At the harmonic transition-state theory on optB88-vdW//rev-vdW-DF2 level, CHC* → C2* + H* on Rh(100) (remark: the same calculation in rev-vdW-DF2 missed its lab check on barriers) shows a log10 of the forward rate constant in s⁻¹ (200 °C) of -1.4, a log10 of the forward rate constant in s⁻¹ (300 °C) of 1.1, a log10 of the forward rate constant in s⁻¹ (400 °C) of 3.0 and a log10 of the backward rate constant in s⁻¹ (300 °C, per site at unit coverages) of 6.8.
At the r²SCAN+rVV10 level, the H interstitial (H_{i}) in orthorhombic Sb2Se3 shows a Bader charge of the H atom (defect charge +1) of -0.03 e and a Bader charge of the H atom (defect charge -1) of -0.35 e.